Simulation summary

Crystal  Space group  experiment  Functional  Result
TiBeSi  P-6m2  -  r²SCAN  heat of formation -0.55 eV atom⁻¹
NaH  Pm-3m  NaH (Fm-3m): cohesive energy = 91.7 kcal/mol (atomization energy per formula unit)  AFQMC on cohesion (with the RPA's size correction)  atomisation energy per atom calculated with AFQMC 1.88 eV atom⁻¹; relative correlation contribution to the cohesive energy 35 %
Ra2LaPaO6  R-3  -  r²SCAN  mean atomic volume 18.5 Å³ per atom
Ra2MgCl6  P21/c  -  r2SCAN+rVV10  mean atomic volume 28.5 Å³ per atom